Formula, Symmetry, Case, Theory, EA [eV]
Mg₂CdS₃, No. 43, "(100) surface, Mg₂CdS₃-terminated, with Mg₂CdS₃ beneath, from the bulk band edges", HSE06 hybrid DFT, 3.47
Si₂BAs, No. 122, "(101) surface, terminated by half a layer of Si, with As beneath, from the bulk band edges", r2SCAN meta-GGA, 4.67
CuCrZrS₄, No. 74, "(001) surface, terminated by 2 S, with 2 Zr beneath, from the bulk band edges", r2SCAN meta-GGA, 5.07
RbInP₂O₇, No. 14, "(110) surface, O-terminated, with half a layer of Rb₂O₂ and Rb beneath, from the bulk band edges", HSE06 hybrid DFT, 1.87
Mg₂B₂₄C, No. 118, "(100) surface, terminated by 2 B, with 2 B and B beneath, from the bulk band edges", HSE06 hybrid DFT, 2.73
SnTa₂O₆, No. 15, "(110) surface, terminated by half a layer of O, with Ta, 2 O, Sn, O, O and O beneath, from the bulk band edges", HSE06 hybrid DFT, 3.00
Cu₂CdSnTe₃S, No. 8, "(110) surface, terminated by half a layer of Cd, with Te beneath, from the bulk band edges", HSE06 hybrid DFT, 4.46
Ba2CaWO6, I4/m, "(001) surface, ending in CaWO4 over O, from the bulk band edges", r2SCAN meta-GGA, 2.38